{"formula": "SiH4(ads) → SiH3(ads) + H(ads) on Ru(0001) at a Si precoverage of 11.8 nm⁻²", "case": "cell cross-section 1.02 nm^2", "xc": "optB88-vdW//rev-vdW-DF2", "remark": "the same calculation in rev-vdW-DF2 missed its lab check on clean surfaces' barriers; an adsorbed state may be short-lived; the layer has a lower arrangement that the search missed", "activation barrier relative to the adsorbed reactant [eV]": 0.31}
{"formula": "elementary step CH2NH2* + * → CHNH2* + H* on Mo(111)", "xc": "rev-vdW-DF2", "remark": "this method missed its lab check", "activation barrier relative to the adsorbed reactant [eV]": 0.63}